Calculated properties

At the HSE06 hybrid DFT level, interstitial O near the interface of amorphous HfO2 on amorphous InGaZnO4 (0.5 Å into the amorphous HfO2 from interface 1, bonded to 1 Hf + 1 O + 1 Zn at charge 0, bonded to 1 Hf + 1 In + 1 Zn at charge -2) (remark: one site in one model; a metastable level; includes a wider rearrangement of the stack; not converged with the cell's size; its depth differs with its charge; this method missed its lab check) shows a (-1/-2) charge transition level above the VBM of amorphous InGaZnO₄ of 1.37 eV, a depth of the (-1/-2) defect level below the conduction band edge of amorphous InGaZnO₄ of 1.26 eV, a (-1/-2) charge transition level above the VBM of amorphous HfO₂ of 1.09 eV and a depth of the (-1/-2) defect level below the conduction band edge of amorphous HfO₂ of 4.47 eV.

According to HSE06 hybrid DFT, H_i near the amorphous SiO₂/amorphous InGaZnO₄ interface, model 2 (d = 2.0 Å from interface 2 into a-SiO₂, bonding: 1 O (q = +1), 1 Ga + 1 In (q = -1)) (remark: one site in one model; one charge is only metastable; its depth differs with its charge; this method missed its lab check) has a (+1/-1) charge transition level above the VBM of amorphous InGaZnO₄ of 3.44 eV, a depth of the (+1/-1) defect level below the conduction band edge of amorphous InGaZnO₄ of -0.82 eV, a (+1/-1) charge transition level above the VBM of amorphous SiO₂ of 4.28 eV and a depth of the (+1/-1) defect level below the conduction band edge of amorphous SiO₂ of 3.19 eV.

According to TASK, O-deficient site (V_O) with added N close to the a-Al₂O₃/a-InGaZnO₄ interface (a-Al₂O₃ side of interface 2, d = 0.4 Å) (remark: one site in one model; a metastable level in HSE06; includes a wider rearrangement of the stack; the same calculation in HSE06 missed its lab check) has a (+3/+2) charge transition level above the VBM of amorphous InGaZnO₄ of 0.92 eV, a (+2/+1) charge transition level above the VBM of amorphous InGaZnO₄ of 0.48 eV and a (+1/0) charge transition level above the VBM of amorphous InGaZnO₄ of 1.24 eV.